DFT results

HSE06+rVV10 on r2SCAN+rVV10 geometries predicts that single Fe atom on free-standing ML 1T-HfS<sub>2</sub> with a top-bottom S vacancy pair at the shortest possible separation (remark: not checked against measurements) has a barrier to pass through the sheet from where it lands of 1.68 eV.
RPBE//rev-vdW-DF2 predicts that CHCCCHCHC(ads) → CCHCHC(ads) + CHC(ads) on O-covered Rh(211), initial O coverage 5.6 atoms nm⁻² (slab area 1.07 × 10⁻¹⁴ cm² per cell) (remark: the layer rearranges into a higher form than its reference, and a lower one may exist; the search may have missed a lower arrangement of the layer) has an activation barrier from the adsorbed reactant of 1.04 eV, a reverse activation barrier from the separately adsorbed products of 1.58 eV and an energy of the transition state less that on the clean surface, both relative to the gas of 1.02 eV.
HSE06 hybrid DFT predicts that substitutional N on an O site with added H near the amorphous HfO<sub>2</sub>/amorphous In<sub>3</sub>GaZn<sub>2</sub>O<sub>8</sub> interface (0.5 Å into the a-In<sub>3</sub>GaZn<sub>2</sub>O<sub>8</sub> from interface 1) (remark: one site in one model; the passivant doesn't stay bonded at the defect; this method missed its lab check) has an isotropic N-14 hyperfine coupling of the atom with the most spin (charge state +5) of 44.0 MHz.
r2SCAN+rVV10 predicts that the etch step (*O)Si(OH)3 + H2O(g) → *OH + Si(OH)4(g) (H2O breaking the last Si-O back bond, with a neighbouring group of the surface as the proton's relay; once the site has reacted with 1 H2O) on amorphous SiO2 with 4.1 OH per nm² (at a site where one Si atom starts bonded to O at 1.61, O at 1.62, O at 1.63, O at 1.64 Å, 1.45 nm² cell) (remark: one patch of a glass that a learned potential made; one site of one small amorphous model; the surface is metastable, as it has a lower form) has a zero-point correction to the activation barrier (from the adsorbed state) of -0.09 eV and a zero-point correction to the adsorption energy before reaction of 0.12 eV.
HISS gives a technetium atom occupying a silicon lattice site (Tc<sub>Si</sub>) in β-N<sub>4</sub>Si<sub>3</sub> in P6<sub>3</sub>/m, hexagonal (N↑ − N↓ equivalent to 1 μB at q = +2 and 2 μB at q = +1) (remark: such values missed their lab check) an emission width at 0 K (electron capture at charge +2) of 0.55 eV.
r2SCAN+rVV10//rev-vdW-DF2 gives the surface step H<sub>2</sub>* → 2 H* over Si-terminated NiSi<sub>2</sub>(111) carrying 13.0 Si per nm² (slab area 1.15 × 10⁻¹⁴ cm² per cell) (remark: the same calculation in rev-vdW-DF2 missed its lab check on clean surfaces' barriers; the surface itself rearranges; it binds differently on the clean surface) an energy of the transition state less that on the clean surface, both relative to the gas of -0.21 eV.
r2SCAN+rVV10 gives a surface O atom (bonded to H and 2 Hf, and to Zr of the adsorbate; level with the adsorbate-free surface's top heavy atom) beside the adsorbed product of the step O-H* + ZrCp(NMe2)3 → O-Zr(C5H5)(NMe2)2* + HNMe2 on hydroxylated m-HfO<sub>2</sub>(001) at a bridging OH coverage of 7.6 nm⁻² (0.95 nm⁻² coverage) (remark: the product may have lower forms) a bond length O-H of 0.96 Å, a shortest bond length O-Hf of 2.18 Å, a longest bond length O-Hf of 2.23 Å and a bond length O-Zr (to the adsorbate) of 2.20 Å.
rev-vdW-DF2 predicts that the reaction CH3CHC* → CH2CHC* + H* on Si/Ti-terminated C54-TiSi2(131) (axes a < b < c) (remark: this method missed its lab check) has an activation barrier from the adsorbed reactant of 0.35 eV.
HSE06 + transition-state theory with r2SCAN prefactors predicts that chlorine substituting for oxygen in amorphous indium gallium oxide with In:Ga = 1:1 (averaged across sites) (remark: a learned potential made the glass; not checked against measurements; a lower hop is often missed; one hop doesn't show how mobile it is) has a log10 of the lowest-barrier hop's rate per second (charge +1, Cl moves to another place, at 100 °C) of -13.7, a log10 of the lowest-barrier hop's rate per second (charge +1, Cl moves to another place, at 250 °C) of -6.1 and a log10 of the lowest-barrier hop's rate per second (charge +1, Cl moves to another place, at 400 °C) of -1.9.
PBEsol ΔSCF on r2SCAN+rVV10 geometries predicts that an In atom (bonded to 3 C, and to N of the surface) of intact adsorbed InMe3 on AlN(10-10) slab with each top Al terminated by a single NH<sub>2</sub> and each top N by a single H (1.08 nm⁻² coverage) (remark: not checked against measurements) has a core-level In 3d5/2 binding-energy shift (relative to In bonded to 3 C in gaseous InMe3) of -2.68 eV.
HISS predicts that the arsenic-silicon pair (As<sub>Si</sub>–Si<sub>i</sub>) in diamond cubic Si (N↑ − N↓ equivalent to 0 μB at q = +1 and 1 μB at q = 0) (remark: it has rearranged away from the named sites; such values missed their lab check) has a vertical emission energy if radiative (electron capture at charge +1) of 0.51 eV, a vertical photoionization energy (electron release from charge 0) of 1.25 eV, a vertical emission energy if radiative (hole capture at charge 0) of 0.17 eV and a vertical photoionization energy (hole release from charge +1) of 0.91 eV.
rev-vdW-DF2 on r2SCAN+rVV10 geometries gives one Si atom on free-standing graphene with a six-atom hole (one ring) (remark: r2SCAN+rVV10 missed the one such barrier measured; the top is no saddle, but the path's highest minimum; partly strain, at r2SCAN+rVV10's lattice constant) an energy relative to the free atom (at the transition state for passing through) of -7.33 eV and an energy relative to an adatom on the pristine sheet (at the transition state for passing through) of -6.64 eV.
r2SCAN+rVV10 predicts that an isolated Au atom on a single MoTe<sub>2</sub> layer (before reaction with the surface) (remark: this method missed its lab check) has a binding energy against the free atom (positive if bound) of 1.39 eV.
HSE06 hybrid DFT gives H_i near the SiO<sub>2</sub>/4H-SiC(0001) and (000-1) interfaces (structure model 3) (4.9 Å into the 4H-SiC from interface 1 (4H-SiC Si face (0001) against SiO<sub>2</sub>), q=+1 bonding 1 C + 1 Si, q=-1 bonding 3 Si) (remark: one site in one model) a net spin moment (charge state +1) of 0.00 μB, a length of the H atom's shortest bond, to C (charge state +1) of 1.104 Å and an intrinsic atomic orbital (IAO) charge of the H atom (charge state +1) of 0.21 e.
r2SCAN meta-GGA predicts that a Ga atom (bonded to 4 O; 2.89 Å from the defect) at an O vacancy holding two H (charge 0; as two H on metals; the missing O was bonded to 2 In and 1 Ga; nearest metals In at 1.8 Å, In at 2.1 Å, Ga at 2.9 Å, In at 3.2 Å and In at 3.5 Å) in amorphous indium gallium zinc oxide with an atomic ratio of In:Ga:Zn = 10:1:1 (remark: such values missed their lab check; a learned potential made the glass) has a quadrupole coupling C_Q of ⁷¹Ga of 21.2 MHz and a field-gradient asymmetry η of 0.55.
optB86b-vdW on r2SCAN geometries predicts that vacancy-assisted silver migration in NTa in P-62m, hexagonal (occupying the Ta lattice site, associated with a missing Ta atom) (remark: the same calculation in r2SCAN missed its lab check; may not be converged with the cell's size) has an activation energy of diffusion at a fixed vacancy concentration of 4.06 eV.
PBEsol on rescaled r2SCAN geometries gives P at a vacancy trap on the C sublattice of AlCTi<sub>2</sub> in P6<sub>3</sub>/mmc, hexagonal (P coordination: 6 Ti, incl. E<sub>f</sub>(V_C) vs. elemental C, P source: PH<sub>3</sub>, H<sub>2</sub> released) (remark: not checked against measurements) a solution energy (without zero-point energy) of 0.89 eV and a solution energy (with zero-point energy from r2SCAN) of 0.74 eV.
PBEsol on r2SCAN+rVV10 geometries gives an isolated slab with 6 metal-atom layers built from bulk ferroelectric Pca21 Hf<sub>0.5</sub>Zr<sub>0.5</sub>O<sub>2</sub> in the (001) orientation (polar c axis, alternating Hf and Zr planes, 1 HF adsorbed on each surface per 26 Å² cell, surfaces labeled by the as-cut polarization) (remark: not checked against measurements; the film left that phase as it relaxed, and what it became depends on the search; sensitive to the arrangement of H) a vacuum level at the polarization's positive face minus that at its negative face of -0.34 eV.
LAK on r2SCAN geometries gives an O atom (bonded to 1 Ga and 2 Zn; 3.54 Å from the defect) at an O vacancy (charge 0; the missing O was bonded to 2 Ga and 2 Zn; nearest metals Zn at 2.1 Å, Ga at 2.2 Å, Ga at 2.2 Å, Zn at 2.3 Å and Ga at 3.5 Å) in amorphous Ga-Zn oxide (Ga:Zn = 2:1) (remark: such values missed their lab check; a learned potential made the glass) a quadrupole coupling C_Q of ¹⁷O of 4.94 MHz.
PBE0-D3(BJ)/SMD//B3LYP-D4 predicts that the acid hydrolysis reaction of Si(OH)<sub>3</sub>-OTi(OH)<sub>3</sub> with H<sub>3</sub>O⁺ (aqueous Si–O cleavage, Ti silicate cluster model) (3 extra explicit H2O, [etchant] = 1 M, associative pathway) (remark: this method missed its lab check; the change with temperature is unreliable; the metal has fewer neighbors than in many solids, so may react far more easily than its film; the metal may hold too few waters; forms with a further bridge, which can be much lower, were left out) has a log10 of the Eyring rate per bond in s⁻¹ (80 °C, 1 mol/L of etchant) of 2.2 and a log10 of the Eyring rate per bond in s⁻¹ (160 °C, 1 mol/L of etchant) of 2.2.
DFT-LDA gives a perovskite-type BaTiO<sub>3</sub>/CaTiO<sub>3</sub> superlattice with (111) interfaces (2 and 2 cation planes in turn, stress-free, space group R3, pseudocubic axes a ≤ b ≤ c, single domain at 0 K and fixed strain) (remark: the same calculation in r2SCAN+rVV10 missed its lab check; the cell is polar, so this may be a frozen ferroelectric's response) a mean static permittivity of 77.7, a static permittivity normal to the layers of 63.3, a static permittivity along a of 77.7, a static permittivity along b of 77.7 and a static permittivity along c of 77.7.
r2SCAN-D4/SMD//B3LYP-D4 with no outer waters gives the aqueous conversion of [Ba(H3SiO4)(H2O)8]⁺ (capped square antiprismatic, singlet, ligand bound by 1 OH, protonated at O ×2 and coordinated O) to [Ba(H3SiO4)(H2O)6]⁺ (dodecahedral, singlet, ligand bound by 1 O and 1 OH, protonated at O ×2 and coordinated O) (balanced by liquid water; ligand, in any protonation state: silicate) (remark: not checked against measurements) a standard Gibbs energy change at 25 °C of 7.0 kJ/mol.
HSE06-D3(BJ) on r2SCAN+rVV10 geometries gives one N atom on free-standing graphene with a divacancy whose 4 rim atoms each carry one H (remark: r2SCAN+rVV10 missed the one such barrier measured; partly strain, at r2SCAN+rVV10's lattice constant) an energy relative to the free atom (at the transition state for passing through) of 0.13 eV, an energy relative to ½ N2 (at the transition state for passing through) of 5.00 eV and an energy relative to an adatom on the pristine sheet (at the transition state for passing through) of 0.54 eV.
r2SCAN+rVV10 predicts that Ti(OiPr)4 adsorbed on bare Pt(111) (adsorbed as the whole molecule, 0.60 per square nanometre) (remark: this method missed its lab check; the program warned about an electronic state) has an adsorption energy (negative if bound) of -2.59 eV.
ωB97X-D3(BJ) predicts that the reactant complex of the gas-phase ligand exchange SiH2(CH2CH3)(N(CH3)2) + Zn(C2H5)2 → SiH(CH2CH3)2(N(CH3)2) + ZnH(C2H5) (multiplicity = 1) has a Si-H distance (bond that the reaction breaks) of 1.49 Å, a Si-H Mayer bond order (bond that the reaction breaks) of 0.96, a Zn-C distance (bond that the reaction breaks) of 1.99 Å, a Zn-C Mayer bond order (bond that the reaction breaks) of 0.96, a Si-C distance (bond that the reaction forms) of 3.48 Å and a Si-C Mayer bond order (bond that the reaction forms) of 0.03.
r2SCAN+rVV10 gives the band of the rock of CH3 bonded to C (mixed with the C-C stretch of CH3 bonded to C; one mode per cell) at the reacting site after the step EtSH → SEt* + H* (EtSH dissociates at a bond to H) on bare Co(0001) (0.8 nm² cell) (remark: the product may have lower forms) a share of the named motion in the band of 49 %.
B3LYP-D4/C-PCM with no outer waters gives the aqueous [Co(C<sub>5</sub>H<sub>7</sub>O<sub>2</sub>)(OH)(H<sub>2</sub>O)<sub>3</sub>]⁺ ion (octahedral, singlet, ligand bound by 2 carbonyl O; ligand, in any protonation state: acetylacetonate) a O-H bond length of the most positive H of 0.973 Å, a zero-point energy of 534.4 kJ/mol and a coordination number of Co of 6.
LAK ΔSCF on r2SCAN geometries predicts that an O atom (neighbours Ga at 1.90 Å (which has 4 O), Zn at 1.99 Å (4 O), Zn at 2.15 Å (5 O), Zn at 2.21 Å (4 O); 2.55 Å from the defect) at an O vacancy (charge 0; the missing O was bonded to 2 Ga and 1 Zn; nearest metals Zn at 1.5 Å, Ga at 1.6 Å, Ga at 2.5 Å, Zn at 3.0 Å and Ga at 3.3 Å) in a-GaZnO (Ga:Zn = 1:1) (remark: not checked against measurements; a learned potential made the glass) has a core-level O 1s binding-energy shift (relative to its element's mean in the defect-free film) of 0.08 eV.
r2SCAN meta-GGA predicts that GaP (F-43m) with Cd on 1.56% of the Ga sites (3.9×10²⁰ cm⁻³) (periodic array of neutral dopants, at the undoped r2SCAN lattice, no spin-orbit coupling) (remark: not checked against measurements) has a Fermi level below the valence band edge (undoped host with as many holes in jellium) of 0.137 eV.
HSE06 hybrid DFT predicts that Co on La's site in hexagonal La2O3 in P-3m1 (net spin 3 μB at charge -1 and 2 μB at charge -2, in a metastable form at charge -1) (remark: it has rearranged away from the named sites; a real capture probably passes through an excited state; the host also self-traps holes; such barriers missed their lab check, and real ones can be far lower) has a classical capture barrier from the configuration-coordinate curves (hole capture at charge -2) of 1.55 eV and a Marcus capture barrier (hole capture at charge -2) of 1.34 eV.
HISS predicts that a magnesium atom occupying a boron lattice site (Mg<sub>B</sub>) in c-BN (N↑ − N↓ equivalent to 1 μB at q = 0 and 0 μB at q = -1) has a mass-weighted displacement ΔQ between the charge states (0/-1) of 0.56 amu^½ Å and a largest displacement of an atom between the charge states (0/-1) of 0.08 Å.
r2SCAN meta-GGA gives B on Ga's site next to a vacancy of As in zinc-blende GaAs in F-43m (net spin 1 μB at charge 0 and 0 μB at charge -1, in a metastable form at charge 0) (remark: the same atoms are lower as another defect; a lower electronic state was found; the pair isn't bound at some charges; one vibration describes it poorly; such barriers missed their lab check, and real ones can be far lower) a classical capture barrier from the configuration-coordinate curves (electron capture at charge 0) of 0.04 eV, a Marcus capture barrier (electron capture at charge 0) of 0.01 eV and a Marcus capture barrier (hole capture at charge -1) of 0.06 eV.